formula & case & theory & remark & quadrupole coupling C_Q of ⁷¹Ga [MHz] & field-gradient asymmetry η \\
\hline
InGaZnO4 in the amorphous phase & Ga atom (bonded to 4 O; 3.81 Å from the defect) at an O vacancy (charge +2; the missing O was bonded to 2 In and 1 Ga; nearest metals In at 2.3 Å, In at 2.5 Å, Ga at 3.0 Å, In at 3.2 Å and Ga at 3.4 Å) & r2SCAN & such values missed their lab check; a learned potential made the glass & -6.7 & 0.85 \\